## GeN3Cl (P2_1/m)
DFT (PBEsol) results
mean distance between the germanium site and the 9 closest atoms: 2.776 Å